First-principles data

Al4InAs3Sb2 [Cm, no. 8]; PBE+D3(BJ) (remark: doubtful: it includes the strain energy of another functional's geometry); energy of mixing ΔE_mix (reference states: In5As3Sb2 and Al5As3Sb2, both in space group Cm) 8.407 meV/atom